formula, system, method, remark, quadrupole coupling C_Q of ¹⁷O [MHz]
"amorphous mixed oxide of indium, gallium and zinc in the atomic proportions 3:1:2", "O atom (bonded to 3 In at 2.04 to 2.13 Å), defect-free, quenched sample 6", LAK on r2SCAN geometries, such values missed their lab check; a learned potential made the glass, 5.64